DFT results

gaseous Hf(vinyl)Cl3, name: trichloro(vinyl)hafnium | ωB97M-V//ωB97X-D3(BJ) | change in cation energy upon geometry optimization from the neutral structure: -1.02 eV | anion relaxation energy (E_relaxed − E_neutral geometry): -0.34 eV
amorphous InGaZnO4 (cooled at 3 K/ps), H atom (neighbours Zn at 1.76 Å (which has 4 O), In at 1.98 Å (6 O), Zn at 2.12 Å (4 O); nearest O at 2.52 and 2.56 Å) at interstitial H (charge -1; as H on metal; nearest metals Zn at 1.8 Å, In at 2.0 Å, Zn at 2.1 Å, Ga at 3.1 Å and Ga at 3.4 Å) | LAK on r2SCAN geometries (remark: such values missed their lab check, which had only other elements; a learned potential made the glass; usually not the lowest form at this charge; includes a lasting rearrangement of the glass) | C_Q (e²qQ/h) of ²H: 0.029 MHz | quadrupole asymmetry parameter η: 0.66
Ga-Zn-O in the amorphous phase (Ga:Zn at. ratio 1:2), O atom (neighbours Zn at 1.97 Å (which has 4 O), Zn at 2.03 Å (4 O), Zn at 2.04 Å (4 O), Zn at 2.14 Å (4 O); H at 2.28 Å; 2.28 Å from the defect) with the most spin in its sphere at interstitial H (charge 0; as H on metal; nearest metals Zn at 1.7 Å, Zn at 1.8 Å, Zn at 1.9 Å, Zn at 2.8 Å and Zn at 3.5 Å) | LAK on r2SCAN geometries (remark: a learned potential made the glass; the structure isn't a minimum in HSE06; this form is never the stable one in HSE06) | isotropic ¹⁷O hyperfine constant a_iso: -65.0 MHz | principal value of A(¹⁷O) with the smallest magnitude: -30.0 MHz | oxygen-17 principal hyperfine parameter A of intermediate magnitude: -31.0 MHz | oxygen-17 principal hyperfine parameter A of largest magnitude: -135 MHz
amorphous In-Ga-Zn oxide (In:Ga:Zn = 1:1:2), H atom (of a hydroxyl; nearest O at 0.981 and 1.88 Å; its O has In at 2.12 Å (which has 5 O), In at 2.17 Å (5 O)) at interstitial H (charge -1; as a hydroxyl; nearest metals In at 2.5 Å, In at 2.6 Å, In at 2.8 Å, Zn at 2.8 Å and Ga at 3.0 Å) | DFT (r2SCAN) (remark: such values missed their lab check, which had only other elements; a learned potential made the glass; metals trap two of the electrons, and in HSE06 such forms are almost never as stable as charge +1; includes a lasting rearrangement of the glass) | C_Q (e²qQ/h) of ²H: 0.244 MHz | quadrupole asymmetry parameter η: 0.06